Task: estimate the GGA-PBE result for YInScAlN4 (P2/m, No. 10).
Answer: bulk modulus B 183 GPa

Q: What does MACE-MPA-0 (machine-learned potential) give for ordered Mg0.75Zn0.25SiN2 (P1, No. 1)?
A: The bulk modulus B is 170 GPa.

Task: estimate the PET-OMat-S (machine-learned potential) result for ZrSn2GeSi2N8 (Pm, No. 6).
Answer: bulk modulus B 129 GPa

Task: estimate the EAM (force field) result for TiPtNiAl3 (Amm2, No. 38) (remark: doubtful: it relaxed to a cell whose proportions differ from the given one's by over 8%).
Answer: bulk modulus B 131 GPa

Task: estimate the GGA-PBEsol result for ordered Si3Sn1.5Ge0.5C (P3, No. 143).
Answer: bulk modulus B 96 GPa

Q: What does PET-MAD-S 1.6 (machine-learned potential) give for Ta2Nb2P3N (C2, No. 5)?
A: The bulk modulus B is 204 GPa.

Q: What does PET-OMat-S (machine-learned potential) give for MnFe2Ni (P4/mmm, No. 123)?
A: The bulk modulus B is 139 GPa.

Q: What does GGA-PBEsol give for Cs2TeBrCl5 (I4mm, No. 107)?
A: The bulk modulus B is 11 GPa.